Simulation summary

We ran DFT (r2SCAN) on AlLa2Si3 (space group No. 44) and found that its C44 is 50.0 GPa, its C55 is 64.2 GPa and its C66 is 58.9 GPa.
We ran r2SCAN+rVV10 on PuNaCl6 (space group No. 225) and found that its magnitude of the spin contribution to the plutonium magnetic moment in the presence of SOC is 2.91 μ_B.
When MnHfSi (space group No. 62) is calculated with DFT (r2SCAN), the nearest-neighbour bond length d(Mn–Si) is 2.44 Å and the nearest-neighbour bond length d(Hf–Si) is 2.72 Å.
When Sn2Al3NiY3 (space group No. 189) is calculated with DFT (r2SCAN), the number of 5s electrons per tin atom in filled states is 1.2, the occupied Sn 5s band center relative to the Fermi level is -8.05 eV, the number of 5p electrons per tin atom in filled states is 3.0 and the occupied Sn 5p band center relative to the Fermi level is -2.79 eV.